compound, space group, theory, result, experiment
LiBe3AlS5, "P2_1, #4", r2SCAN, calculated Eg^dir 4.47 eV, -
RbNbO3, "R3m, #160", HSE06, calculated Eg^dir 5.11 eV; density ρ 5.48 g/cm^3; E_hull (compound itself excluded from the hull) 74 meV atom⁻¹, -
In2TeSe2, Cc, HSE06, calculated Eg^dir 1.50 eV, -
Tl2(C3H6)(B12H12), "P1, #1", HSE06, calculated Eg^dir 5.73 eV, -
Li4SeBr2, "R3m, #160", r2SCAN+D4, calculated Eg^dir 3.66 eV, -
TlSb2O3I, "R3, #146", HSE06, calculated Eg^dir 3.09 eV, -
kappa-Ga2O3, Pna21, HSE06, calculated Eg^dir 4.28 eV, smallest direct gap 4.9 eV (ε (κ))
SbBrF2, Pmn21, HSE06, calculated Eg^dir 5.11 eV, -
CaWO4, "P2/c, #13", HSE06, calculated Eg^dir 5.09 eV, -
PdSeO3, "P2_1/m, #11", HSE06+D3, calculated Eg^dir 3.43 eV; density ρ 5.22 g/cm^3; E_hull (compound itself excluded from the hull) 6 meV atom⁻¹, -
SrPdF4, "I4/mcm, #140", HSE06, calculated Eg^dir 3.61 eV, -
Ca4F7, "Immm, #71", HSE06, calculated Eg^dir 1.62 eV, -
PbUO2F4, "C2/m, #12", HSE06, calculated Eg^dir 4.13 eV, -
YBeBO4, "I-4, #82", HSE06, calculated Eg^dir 7.64 eV, -
WO3, "R3c, #161", HSE06, calculated Eg^dir 3.74 eV, "WO3 (P21/c): smallest direct gap 3.5 eV (direct optical gap, photoelectrochemical)"
SrLuOsH7, "P3m1, #156", HSE06, calculated Eg^dir 3.93 eV; calculated band-gap energy (incl. SOC) 3.65 eV, -